{"formula": "Al₃InAs₄", "sg": "P4̄3m, cubic", "xc": "DFT-PBEsol", "cell volume per atom [Å3/atom]": 24.1}